V_O + 1H defect complex in low-density a-InGaZnO₄, ρ = 5.53 g cm⁻³, -1 charge state, H–Ga and H–In bond lengths 1.69 and 1.92 Å, shortest H···O distance 2.68 Å / r²SCAN (remark: a learned potential made the glass; this method's wavenumbers just missed their lab check) / highest harmonic vibrational frequency of H: 1550 cm⁻¹ / Bader net charge on hydrogen: -0.48 e